Computed values

Formula; Space group; measured; Method; Calculated band gap [eV]
monoclinic Fe1 Te2 Tl1; P21/c; Fe1 Te2 Tl1 (phase not stated): band gap = 0.42 eV (electrical conductivity vs temperature); HSE; 1.32
orthorhombic B1 Nb4; Cmcm; -; r²SCAN; 0.00